Calculated properties

| formula | symmetry | system | method | mean density of states in a window of roughly ±0.4 eV centred on E_F [states/eV per atom] |
|---|---|---|---|---|
| Hf2NbPd9 | P4/mmm | neutral Nb-on-Pd antisite (site 2 of 4), 24-atom cell | DFT-PBEsol | 0.629 |